Computed values

GFN1-xTB (tight binding) run on Zr2WMoS8 in Pm, point defect Ta_Zr (site 2 of 2), 1/8 substitution finished: D(E) averaged from about 0.4 eV below to about 0.4 eV above EF = 0.535 states/eV per atom
DFT (r2SCAN) run on La5Ag in P4/mmm, point defect Cd_Ag, 1/4 substitution finished: lattice parameter a = 3.820 angstrom, c = 13.99 angstrom, mean dopant-site bond length (CN = 8) = 3.344 angstrom, relative change in volume per atom = 0.946 %
DFT (PBEsol) run on SrCa2Au in P4mm finished: D(E) averaged from about 0.4 eV below to about 0.4 eV above EF = 0.878 states/eV per atom
HSE12s run on Y5SnS4 (001) surface in I4/m, 11.2-Å-thick slab (remark: doubtful: it includes the strain energy of another functional's geometry) finished: specific surface energy = 0.5 J/m^2
PBEsol+U run on ScZn3AlO6 in R3m, neutral point defect V_O (site 6 of 6), 33-atom host supercell finished: calculated electronic gap between occupied and empty levels = 1.071 eV
hybrid DFT (HSE06) run on VPd3 in Pm-3m, Pb substituting for V, 12.5% Pb (remark: not the ground state) finished: D(E) averaged from about 0.4 eV below to about 0.4 eV above EF = 0.422 states/eV per atom, spin polarization near EF = 24.30 %, net spin magnetization integrated over the cell = 12.43 μB, maximum atom-resolved spin moment = 2.042 μB
DFT (PBEsol) run on Mg3PtPd, slab cut parallel to the (001) plane, approximately 9 Å in thickness, {110}-oriented with respect to the parent tetragonal axes finished: calculated E_gap = 0.0 eV
DFT (PBEsol) run on Bi3InTe6 in Cmc21 (remark: without LO-TO splitting) finished: top zone-centre optical mode = 179 1/cm
r²SCAN+SOC run on Mg2Y3Au2AgIn in Cm, point defect Cu_Au, 1/6 substitution (remark: doubtful: it includes the strain energy of another functional's geometry) finished: substitutional energy = 1.7 eV
PBEsol+DMFT run on L10 NiFe finished: maximum long-time d-shell magnetic moment in the paramagnetic phase = 2.227 μB, largest instantaneous d-shell magnetic moment = 2.582 μB
PBEsol+DMFT run on MnWO4 in Cmcm, neutral O vacancy (3-fold site), 36-atom cell (remark: not the ground state) finished: maximum long-time d-shell magnetic moment in the paramagnetic phase = 4.833 μB, largest instantaneous d-shell magnetic moment = 4.851 μB
DFT (r2SCAN) run on HfZr3Nb (010) surface in P-1, 14.0-Å-thick slab finished: D(E) averaged from about 0.2 eV below to about 0.2 eV above EF = 1.230 states/eV per atom